Simulation summary

We ran GGA-PBEsol on cubic Cu2Mo (Fd-3m, No. 227) and found that its electron-phonon coupling constant λ is 0.390 and its electrons' mean free path at 300 K is 3.912 nm.

When cubic Al3Cu (Pm-3m, No. 221) (with the lattice vectors of TiAl3) is calculated with r²SCAN, the electron-phonon coupling constant λ is 0.536 and the electrons' mean free path at 300 K is 11.25 nm.

When HfGaAl (Imma) is calculated with r²SCAN, the electron-phonon coupling constant λ is 0.108 and the electrons' mean free path at 300 K is 16.92 nm.

We ran GGA-PBEsol on orthorhombic Ir2Nb3Zr3 (Pmm2, No. 25) (with the lattice vectors of Ti3Nb3Ir2) and found that its electron-phonon coupling constant λ is 0.444 and its electrons' mean free path at 300 K is 4.569 nm.

We ran GGA-PBEsol on W2N (Pnnm) and found that its electron-phonon coupling constant λ is 0.930 and its electrons' mean free path at 300 K is 2.861 nm.

We ran r²SCAN on Pd (Fm-3m) (+1.6% biaxial strain in the (110) plane, other dimensions held) and found that its electron-phonon coupling constant λ is 0.425 and its electrons' mean free path at 300 K is 6.954 nm.

When Hf4N (Pm-3m) is calculated with GGA-PBEsol, the electron-phonon coupling constant λ is 0.449 and the electrons' mean free path at 300 K is 4.316 nm.

We ran r²SCAN on PtRh3 (Pmm2) (on the lattice of PtAu3) (remark: doubtful) and found that its electron-phonon coupling constant λ is 2.320 and its electrons' mean free path at 300 K is 0.718 nm.

We ran r²SCAN on orthorhombic WMoB (Cmcm, No. 63) (with the lattice vectors of NbWB) and found that its electron-phonon coupling constant λ is 0.485 and its electrons' mean free path at 300 K is 6.307 nm.

We ran r²SCAN on orthorhombic HfZrN2 (Pmmn, No. 59) and found that its electron-phonon coupling constant λ is 0.864 and its electrons' mean free path at 300 K is 4.434 nm.

We ran GGA-PBEsol on cubic InCuSc (F-43m, No. 216) (remark: doubtful: two programs disagree under PBEsol) and found that its electron-phonon coupling constant λ is 0.606.

We ran r²SCAN on orthorhombic AlMo2Ti (Ama2, No. 40) and found that its electron-phonon coupling constant λ is 0.861 and its electrons' mean free path at 300 K is 1.815 nm.

We ran GGA-PBEsol on orthorhombic VNbN2 (Imm2, No. 44) (uniaxial strain ε = -1.2% along [001]) (remark: doubtful) and found that its electron-phonon coupling constant λ is 0.088 and its electrons' mean free path at 300 K is 22.79 nm.

When cubic CdNi4Sc (F-43m, No. 216) is calculated with r²SCAN, the electron-phonon coupling constant λ is 0.146 and the electrons' mean free path at 300 K is 10.48 nm.

We ran r²SCAN on cubic Cd2Zn (Fm-3m, No. 225) (with the lattice vectors of ZnSn2) (remark: doubtful: two programs disagree under PBEsol) and found that its electron-phonon coupling constant λ is 0.849.

We ran r²SCAN on orthorhombic AlNiMo (Imma, No. 74) and found that its electron-phonon coupling constant λ is 0.345 and its electrons' mean free path at 300 K is 5.357 nm.

We ran r²SCAN on cubic Rh7Ti (Fm-3m, No. 225) and found that its electron-phonon coupling constant λ is 0.381 and its electrons' mean free path at 300 K is 7.492 nm.

We ran r²SCAN on orthorhombic WTiB2 (Amm2, No. 38) and found that its electron-phonon coupling constant λ is 0.192 and its electrons' mean free path at 300 K is 18.01 nm.

When orthorhombic TaHf2Si6 (C222, No. 21) is calculated with r²SCAN, the electron-phonon coupling constant λ is 0.290 and the electrons' mean free path at 300 K is 14.21 nm.

When monoclinic AlGaLa (C2/m, No. 12) is calculated with r²SCAN, the electron-phonon coupling constant λ is 0.433 and the electrons' mean free path at 300 K is 4.787 nm.

When orthorhombic NbWCN (Pmma, No. 51) (with the lattice vectors of TaNbCN) is calculated with GGA-PBEsol, the electron-phonon coupling constant λ is 0.369 and the electrons' mean free path at 300 K is 7.940 nm.

When cubic SnPdMgLi (F-43m, No. 216) is calculated with r²SCAN, the electron-phonon coupling constant λ is 0.304 and the electrons' mean free path at 300 K is 15.16 nm.

We ran r²SCAN on cubic AgY (Pm-3m, No. 221) (remark: doubtful: two programs disagree under PBEsol) and found that its electron-phonon coupling constant λ is 0.335.

When Ti2Rh6B (Fm-3m) is calculated with GGA-PBEsol, the electron-phonon coupling constant λ is 0.286 and the electrons' mean free path at 300 K is 7.700 nm.